First-principles data

## Hf-Au compound Hf2Au3 (space group P4/nmm)
rev-vdW-DF2 results
remark: doubtful: it includes the strain energy of another functional's geometry
formation enthalpy: -0.65 eV atom⁻¹

## Zn5S2SeTe2 (space group R3m)
r2SCAN+SOC results
remark: doubtful: it includes the strain energy of another functional's geometry
formation enthalpy: -0.72 eV atom⁻¹

## lithium niobium fluoride Li2NbF6 (space group P-31m)
PBEsol results
formation enthalpy: -2.97 eV atom⁻¹

## strontium tin telluride SrSn2Te3 (space group P-3m1)
PBEsol results
formation enthalpy: -0.73 eV atom⁻¹

## Zn-Ga-Al compound Zn4Ga5Al2 (space group C2/m)
N12 results
remark: doubtful: it includes the strain energy of another functional's geometry
formation enthalpy: 0.02 eV atom⁻¹

## Sc5Sb4Te (space group I4/m)
PBEsol results
formation enthalpy: -1.04 eV atom⁻¹

## ordered GeS0.5Se1.5 (space group P-1)
r2SCAN+D3(BJ) results
remark: doubtful: it includes the strain energy of another functional's geometry
formation enthalpy: -0.21 eV atom⁻¹

## strontium zinc oxide SrZn4O5 (space group C2/m)
MACE-MPA-0 (machine-learned potential) results
formation enthalpy: -1.66 eV atom⁻¹